With optB88-vdW//rev-vdW-DF2, we obtain for the dissociation of adsorbed CH₃OH into adsorbed CH₃O and H on Ru(0001) at an EtCp precoverage of 1.3 nm⁻² (supercell area of 1.59 nm²) (remark: the same calculation in rev-vdW-DF2 missed its lab check on clean surfaces' barriers) an activation barrier from the adsorbed reactant of 0.58 eV and a reverse activation barrier from the separately adsorbed products of 1.18 eV.
With optB88-vdW//rev-vdW-DF2, we obtain for MoO(OH)I₂(a) → MoO₂I₂(a) + H(a) on the Mo(321) facet (remark: the same calculation in rev-vdW-DF2 missed its lab check; a bond is so stretched that an adsorbate may be little more than its pieces; the barrier may be far too high, as the path may not begin at the reactant's lowest pose) an activation barrier from the adsorbed reactant of 0.88 eV.
With r2SCAN+rVV10//rev-vdW-DF2, we obtain for CH₂CH* → CH₂* + CH* on Ir(111) (remark: the same calculation in rev-vdW-DF2 missed its lab check) an activation barrier from the adsorbed reactant of 1.15 eV.
With rev-vdW-DF2, we obtain for the reaction BHOC(CF3)(CHC(CF3)(O))* → hfac* + BH* on Rh(111) (hfac: hexafluoroacetylacetonate) (remark: this method missed its lab check) an activation barrier from the adsorbed reactant of 1.33 eV.
Calculations on SiCl₂N(C(CH₃)(NCH₃))(CH₃)* → SiClN(C(CH₃)(NCH₃))(CH₃)* + Cl* on the Ni-terminated δ-Ni₂Si(100) surface (b < a < c) with RPBE//rev-vdW-DF2 yield an activation barrier from the adsorbed reactant of 0.74 eV.